Calculated properties

crystal & symmetry & case & functional & remark & result \\
\hline
SnGeO4 & Cmmm & Sn vacancy & HSE06 hybrid DFT & - & (+/0) charge transition level above the VBM 0.99 eV; (+/0) charge transition level below the CBM 1.98 eV; (0/−) charge transition level above the VBM 2.01 eV; (0/−) charge transition level below the CBM 0.96 eV; (−/3−) charge transition level above the VBM 2.11 eV; (−/3−) charge transition level below the CBM 0.86 eV \\
SnSiSe$_3$ & #14 & - & r2SCAN+rVV10 & - & monolayer thickness t (top to bottom atomic plane) 7.41 Å; repeat distance per layer in the bulk 7.22 Å; shortest interatomic distance between layers 3.74 Å \\
bismuth ruthenium selenide (BiRuSe) & #14 & Bi vacancy & HSE06 hybrid DFT & further charges may be stable & (0/−) charge transition level above the VBM 0.44 eV; (0/−) charge transition level below the CBM 0.50 eV; (−/2−) charge transition level above the VBM 0.83 eV; (−/2−) charge transition level below the CBM 0.11 eV \\
calcium indium fluoride (CaInF$_5$) & #15 & electron self-trapping & r2SCAN meta-GGA & - & polaron self-trapping energy 0.93 eV; energy level below the conduction band minimum 3.52 eV; structural distortion energy ΔE$_{dist}$ 2.59 eV; hopping barrier 0.49 eV \\
Sr$_2$Sb$_2$O$_7$ & #74 & O vacancy migration, ion charge: -2, path: the easiest & HSE06 on a learned potential's paths & - & activation energy for migration 0.64 eV \\
rutile GeO$_2$ & - & O vacancy next to Si on the Ge site & HSE06 hybrid DFT & - & binding energy E$_b$ for (Si$_\text{Ge}$–V$_\text{O}$) (q = +2) formed from Si$_\text{Ge}$ (q = 0) + V$_\text{O}$ (q = +2) (> 0 is attractive) 0.25 eV; binding energy E$_b$ for (Si$_\text{Ge}$–V$_\text{O}$) (q = 0) formed from Si$_\text{Ge}$ (q = 0) + V$_\text{O}$ (q = 0) (> 0 is attractive) 0.12 eV \\
InCu$_2$BSe$_4$ & #82 & (102) surface, terminated by a half layer of Se over Cu$_2$InBSe$_2$, from the bulk band edges & r2SCAN meta-GGA & - & E$_{vac}$ − E$_{VBM}$ 5.1 eV \\
strontium zinc nitride (Sr$_2$ZnN$_2$) & #139 & - & r2SCAN meta-GGA & - & nearest-neighbour Zn–N distance 1.82 Å; nearest-neighbour Sr–N distance 2.54 Å \\